r2SCAN run on Na2NiVF7 (space group Imma) finished: maximum site-projected spin moment = 1.860 μB
PBE run on MnZn2Te3 (space group Cm) finished: maximum site-projected spin moment = 4.149 μB
r2SCAN run on SrMn4O8 (space group R-3m) finished: maximum site-projected spin moment = 4.280 μB
PBEsol+U run on rutile nickel(II) fluoride, +1.6% biaxial strain in the (001) plane finished: maximum site-projected spin moment = 1.795 μB, energy relative to the unstrained structure = 3.215 meV/atom, avg. in-plane stress (+ = tension) = 2.776 GPa [experiment: unstrained NiF2 (rutile, P42/mnm): ordered moment 2 μB (for Ni)]
PBE run on Ti9V4Si (space group P63/mmc) finished: maximum site-projected spin moment = 0.000 μB
r2SCAN run on MnFeV2O6 (space group R3) finished: maximum site-projected spin moment = 4.300 μB
PBEsol run on MnCo7 (space group P4/mmm), +2.4% biaxial strain in the (001) plane, other dimensions held (remark: doubtful) finished: maximum site-projected spin moment = 2.240 μB, energy relative to the unstrained structure = 15.55 meV/atom
TPSS run on ordered MnSe0.5Te0.5 (space group P-6m2) finished: maximum site-projected spin moment = 4.095 μB